BiSbSSe2 (Cm) was studied in PET-OMat-S+D3(BJ) (machine-learned potential), where its bulk modulus equals 35 GPa. Within r2SCAN+D3(BJ)+SOC, the (110) surface of ScZr2Zn3 (P4/mmm) (9.3 Å film) is found to have a density of states within about 0.2 eV of the Fermi level of 0.881 states/eV per atom. Within DFT-HSE06, a film, in (010) orientation, of Sr2Zn3O5 (about 8 Å thick (on the ordered crystal's own axes), with Cd for the outermost Zn) is found to have an electron affinity of 2.45 eV. Rh5Ni (P4/mmm) was studied in SevenNet-l3i5 (machine-learned potential), where its lowest optical phonon at the zone centre (negative if imaginary) equals 81.67 cm⁻¹. A substitutional strontium impurity at the yttrium site (14-fold site) in Y3ZrRh4 (P4/mmm) (1 in 12) was studied in DFT-r2SCAN, where its substitution energy equals 1.47 eV. A substitutional bismuth impurity at the germanium site (next to 3 Ge and 1 Si) in ordered Si0.5Ge0.5 (Cmc21) (1 in 18) was studied in DFT-r2SCAN, where its substitution energy equals 1.34 eV. Bi3Sb2Se (C2/m) was studied in DFT-HSE06, where its density of states within about 0.4 eV of the Fermi level equals 0.425 states/eV per atom. Within PBEsol+DMFT, Fe substituting for Ni in CoNi2Sn4 (R-3m) (1 in 8) is found to have a largest lasting moment of a d shell in the paramagnet of 1.144 μB and a largest instantaneous moment of a d shell of 2.005 μB. A (10-10) slab of Sr2YS3 (P-3m1) (10.5 Å film) was studied in HISS, where its computed band gap equals 0.00 eV. Within DFT-r2SCAN, neutral antisite indium on the calcium sublattice in Ca3Pd2In3Ge (P31m) (27-atom cell, from the pure elements) is found to have a formation energy of 1.15 eV. Within DFT-PBEsol, a (100) slab of Mg2AuGaSe4 (I-42m) (5.9 Å film) is found to have a computed band gap of 1.49 eV. A (010) slab of Ba2Zn2PAsO (Cm) (8.1 Å film) was studied in DFT-HSE06, where its computed smallest direct gap equals 1.674 eV. A neutral Ni vacancy in HfZr2Ni4Bi4 (Fmm2) (33-atom cell, from the pure elements) was studied in DFT-HSE06 (remark: doubtful: it includes the strain energy of another functional's geometry), where its formation energy equals 1.36 eV. ordered CdSiSb0.5As1.5 (C2) was studied in SevenNet-l3i5 (machine-learned potential), where its formation energy equals -0.07 eV/atom. Within MS-B86bl, a neutral As vacancy in Ba2Ag2AsSb (P-6m2) (24-atom cell) (remark: doubtful: the moment doesn't fit the electron count, so bands are partly filled on this k-mesh) is found to have a computed gap between filled and empty levels of 0.000 eV. SrMg2InGe (I4mm) was studied in HSEsol, where its computed band gap equals 0.00 eV. Within DFT-HSE06, a substitutional tin impurity at the bismuth site in Ba2ZnBi2 (C2/c) (1 in 12) (remark: doubtful: it includes the strain energy of another functional's geometry) is found to have a substitution energy of 1.23 eV. Within DFT-r2SCAN, a neutral N vacancy (next to 2 In and 4 Sc) in ScInN2 (Pmmm) (24-atom cell) is found to have a computed widest gap near the Fermi level of 1.050 eV and a computed gap between filled and empty levels of 0.000 eV. ZrPdAg (I4mm) was studied in r2SCAN+SOC, where its formation energy equals -0.48 eV/atom. A substitutional antimony impurity at the germanium site (site 2 of 7) in Ge7SSe3Te3 (Cm) (1 in 28) was studied in DFT-PBEsol, where its computed widest gap near the Fermi level equals 0.324 eV and its computed gap between filled and empty levels equals 0.000 eV. Within DD-r2SCANH, Cs2ZrCl4Br2 (C2/m) is found to have a computed widest gap near the Fermi level of 6.072 eV and a computed gap between filled and empty levels of 6.072 eV. Within DFT-HSE06, a neutral nickel vacancy (next to 12 Ni) in PdNi7 (Fm-3m) (32-atom cell, Ni-rich) (remark: doubtful: it includes the strain energy of another functional's geometry) is found to have a formation energy of 1.74 eV. A (110) slab of SrCaAuAl (Amm2) (6.2 Å film) was studied in DFT-r2SCAN, where its density of states within about 0.2 eV of the Fermi level equals 0.788 states/eV per atom. Fe2Pd3Ni (C2/m) was studied in PET-OMat-S (machine-learned potential), where its shear modulus (Hill average) equals 94.79 GPa, its Young's modulus (Hill average) equals 208.8 GPa, its Poisson's ratio (Hill average) equals 0.102, its longitudinal speed of sound in a polycrystal equals 4.516 km/s, its transverse speed of sound in a polycrystal equals 3.008 km/s and its elastic Debye temperature equals 417.1 K. Within DFT-PBEsol, V substituting for Nb in TaNbWCo9 (C2) (1 in 4) (remark: doubtful: it relaxed to a cell whose proportions differ from the given one's by over 8%) is found to have a substitution energy of 0.09 eV. A (100) slab of InGa2P3 (C2) (17.7 Å film) was studied in DFT-PBEsol, where its ionization energy equals 5.19 eV. Within DFT-r2SCAN, a substitutional gold impurity at the copper site in TiCuAl (I4mm) (1 in 9) is found to have a density of states within about 0.4 eV of the Fermi level of 0.644 states/eV per atom. Within rVV10, a substitutional chlorine impurity at the sulfur site (next to 3 Nb) in NbPtS4 (P-3m1) (1 in 16) is found to have a substitution energy of -0.75 eV. Within DFT-r2SCAN, SrIrBN (P4/nmm) is found to have a density of states within about 0.2 eV of the Fermi level of 0.384 states/eV per atom. Within DFT-HSE06, the (10-10) surface of LaPdCd (P-62m) (13.2 Å film) (remark: doubtful: it includes the strain energy of another functional's geometry) is found to have a surface energy of 1.08 J/m2. Within r2SCAN+D3(BJ), a (110) slab of La2AuP2O (C2/m) (8.0 Å film) is found to have an electron affinity of 2.54 eV. Ag substituting for Cu in NaTl3Cu4Te2O12 (C2/m) (1 in 8) was studied in DFT-HSE06 (remark: not the ground state; doubtful: it includes the strain energy of another functional's geometry), where its substitution energy equals 2.01 eV.